Simulation summary

| Crystal | Symmetry | Case | Method | Remark | Result |
|---|---|---|---|---|---|
| ScTi2PdN | I4/mcm | - | MS0 | - | near-Fermi-level density of states (DOS, window half-width ≈ 0.2 eV) 0.448 states/eV per atom |
| MgScCu | I4mm | - | DFT-HSE06 | - | near-Fermi-level density of states (DOS, window half-width ≈ 0.2 eV) 0.556 states/eV per atom; average vF 6.166 10⁵ m/s; Hill shear modulus 38.26 GPa; E_VRH 94.64 GPa; elastic tensor component C11 104.8 GPa; elastic tensor component C12 30.05 GPa |
| InCuAuHf | F-43m | on the lattice of HfPdCuIn | DFT-r2SCAN | - | near-Fermi-level density of states (DOS, window half-width ≈ 0.2 eV) 0.301 states/eV per atom; average vF 7.749 10⁵ m/s |
| Al3CuNiAuY3 | P-6 | - | optB86b-vdW | - | near-Fermi-level density of states (DOS, window half-width ≈ 0.2 eV) 0.739 states/eV per atom |
| TaSi2 | Cmcm | - | r2SCAN+SOC | - | near-Fermi-level density of states (DOS, window half-width ≈ 0.2 eV) 0.366 states/eV per atom |
| Ti2ZrSe6 | P-3m1 | - | HSE06+D3(BJ) | - | near-Fermi-level density of states (DOS, window half-width ≈ 0.2 eV) 0.075 states/eV per atom; Hill shear modulus 35.43 GPa; E_VRH 83.91 GPa; elastic tensor component C11 129.4 GPa; elastic tensor component C12 24.97 GPa; elastic tensor component C13 13.08 GPa |
| Ag4Zn2Al | Cmmm | - | DFT-r2SCAN | doubtful | near-Fermi-level density of states (DOS, window half-width ≈ 0.2 eV) 0.319 states/eV per atom |
| FeNb2 | P-3m1 | - | vdW-DF-cx+SOC | - | near-Fermi-level density of states (DOS, window half-width ≈ 0.2 eV) 0.786 states/eV per atom |
| Al8Si | I4/mmm | - | DFT-r2SCAN | - | near-Fermi-level density of states (DOS, window half-width ≈ 0.2 eV) 0.383 states/eV per atom |
| Mo4W5 | I4/mmm | at 2.5 GPa | r2SCAN+SOC | - | near-Fermi-level density of states (DOS, window half-width ≈ 0.2 eV) 0.437 states/eV per atom |
| ordered RuSi0.5Ge1.5 | P3m1 | - | DFT-r2SCAN | - | near-Fermi-level density of states (DOS, window half-width ≈ 0.2 eV) 0.438 states/eV per atom; isotropically averaged Drude plasma energy 3.100 eV; in-plane Drude plasma frequency 3.285 eV; unscreened plasma frequency along c 2.692 eV; directionally averaged resistivity–mean free path product 20.84 10⁻¹⁶ Ω m²; in-plane ρλ product 19.05 10⁻¹⁶ Ω m² |
| Ta2WNb | F-43m | - | DFT-r2SCAN | - | near-Fermi-level density of states (DOS, window half-width ≈ 0.2 eV) 1.023 states/eV per atom; average vF 6.262 10⁵ m/s; Hill shear modulus 64.83 GPa; E_VRH 177.2 GPa; elastic tensor component C11 323.3 GPa; elastic tensor component C12 171.7 GPa |